TiSnPtSe6 (space group Cm) | MACE-MPA-0+D3(BJ) (machine-learned potential) | lowest zone-centre optic mode frequency (negative when imaginary) 47.32 cm^-1